Within SevenNet-l3i5+D3(BJ) (machine-learned potential), In2Ga3SbAs4 (R3m, no. 160) (remark: without LO-TO splitting) is found to have a top zone-centre optical mode of 236 cm-1.

Within PBE+D3(BJ), CdI2-type magnesium bromide ((0001) biaxial strain, ε = +1%) (remark: without LO-TO splitting) is found to have a top zone-centre optical mode of 296 cm-1.

Within DFT-LDA, Ge (Ia-3) (at 4 GPa) (remark: without LO-TO splitting) is found to have a top zone-centre optical mode of 282 cm-1. Experimentally, Ge (diamond, Fd-3m) at ambient pressure has a highest zone-centre phonon of 300.7 cm⁻¹ (single crystal, 298 K, Raman scattering).

Within GFN1-xTB (tight binding), WMo3S6Se2 (Pmm2, no. 25) (remark: doubtful: it relaxed to a cell whose proportions differ from the given one's by over 8%; without LO-TO splitting) is found to have a top zone-centre optical mode of 423 cm-1.